DFT results

PBE+U gives orthorhombic Mn3PbSO8 (Fdd2, No. 43) a net spin moment of 0.00 μB per atom.
SCAN predicts that cubic Fe (Fm-3m, No. 225) (remark: doubtful) has a net spin moment of 2.51 μB per atom. When Fe (bcc, Im-3m) is measured, the saturation moment per atom is 2.2 μB.